Calculated properties

1. antiperovskite Ni₃ZnC: r²SCAN+rVV10 ρ_calc 8.17 g/cc, cohesive energy (E_coh) 4.87 eV per atom, DOS at the Fermi level 0.89 per eV per atom
2. HeLa₂B₁₂ in I4/mmm, #139, NM calculation: DFT-r2SCAN ρ_calc 4.62 g/cc, cohesive energy (E_coh) 5.91 eV per atom, DOS at the Fermi level 0.106 per eV per atom
3. KCu₃S₂ in C2/m, #12: DFT-r2SCAN ρ_calc 4.31 g/cc, energy relative to competing phases 46 meV atom⁻¹, cohesive energy (E_coh) 3.62 eV per atom [lab value: KCu3S2 (CsAg3S2 type, C2/m): density = 4.46 g/cm³ (X-ray density, X-ray diffraction)]
4. CsMoO₂(PO₄) in Fddd, #70: DFT-r2SCAN ρ_calc 4.16 g/cc, energy relative to competing phases -12 meV atom⁻¹, cohesive energy (E_coh) 5.30 eV per atom
5. BaSc₂Ga₂ in I4/mmm, #139: DFT-PBE ρ_calc 4.48 g/cc, energy relative to competing phases 191 meV atom⁻¹, cohesive energy (E_coh) 3.38 eV per atom, DOS at the Fermi level 1.38 per eV per atom
6. chalcopyrite lithium gallium telluride in I4̄2d, #122: r²SCAN+rVV10 ρ_calc 4.67 g/cc, energy relative to competing phases -20 meV atom⁻¹, cohesive energy (E_coh) 3.13 eV per atom
7. ThNiSb in Pnma, #62: DFT-r2SCAN ρ_calc 9.96 g/cc, energy relative to competing phases 48 meV atom⁻¹, cohesive energy (E_coh) 5.23 eV per atom, DOS at the Fermi level 0.82 per eV per atom
8. MgCd₅As₂Cl₆ in P3̄m1, #164: r²SCAN+rVV10 ρ_calc 4.36 g/cc, energy relative to competing phases 26 meV atom⁻¹, cohesive energy (E_coh) 2.72 eV per atom
9. YAgTe₂ in Pnma, #62: DFT-r2SCAN ρ_calc 6.03 g/cc, energy relative to competing phases 9 meV atom⁻¹, cohesive energy (E_coh) 3.97 eV per atom [lab value: YAgTe2 (trigonal, CuScS2 type, P3m1): density = 6.6 g/cm³ (X-ray)]
10. Y₄Ni₄I in Immm, #71: r²SCAN+rVV10 ρ_calc 6.26 g/cc, cohesive energy (E_coh) 4.73 eV per atom, DOS at the Fermi level 0.524 per eV per atom
11. LiPd in P-6m2: DFT-PBE ρ_calc 6.67 g/cc, energy relative to competing phases -106 meV atom⁻¹, cohesive energy (E_coh) 3.10 eV per atom, DOS at the Fermi level 0.31 per eV per atom
12. YCuSn in P63/mmc: DFT-r2SCAN ρ_calc 6.86 g/cc, energy relative to competing phases 42 meV atom⁻¹, cohesive energy (E_coh) 4.39 eV per atom, DOS at the Fermi level 0.28 per eV per atom